We ran HSE06-D3(BJ)//r²SCAN+rVV10 on the etch step (*O)3Si(OH) + HF(g) + NH3(g) → (*O)2SiF(OH) + *OH + NH3(g) (HF breaking the Si-O back bond, with NH3 as the proton's relay) on amorphous SiO2 with 2.1 OSiMe3 and 2.1 OH per nm² (at the Si that starts bonded to O at 1.60, O at 1.61, O at 1.62 and O at 1.65 Å, whose 1.61 Å bond breaks, 1.45 nm² cell) (remark: r2SCAN+rVV10 missed its lab check on barriers; a better way to the gas may need less; a lower path may exist; a proton is already shared or passed in the adsorbed state; one patch of a glass that a learned potential made; one site of one small amorphous model) and found that its max(E_later − E_earlier) over all pairs of states on the reaction pathway, desorption included is 2.26 eV.